Compound & System & Functional & Remark & Leaving-group distance d(Si–F_lg) at the attacked Si [angstrom] & Si(attacked)–Cl(molecule) distance [angstrom] & Interatomic distance between the reacting molecule's Cl and the migrating H [angstrom] & Distance of the transferred hydrogen atom from the leaving fluorine atom [angstrom] \\
\hline
F-doped silicon oxide (SiOF) with 7 at.% F (amorphous Si36F8O68 model) & reaction Si-F + HCl → Si-Cl + HF of one molecule with one Si-F bond, at one 1.58 Å bond picked for a low transition state, with the attacked Si bonded to F at 1.58, O at 1.61, O at 1.61 and O at 1.61 Å, and the leaving F to 1 Si, with the molecule beside it, before it reacts & r2SCAN+rVV10 & the glass is a bond-switching model & 1.58 & 3.58 & 1.29 & 2.71 \\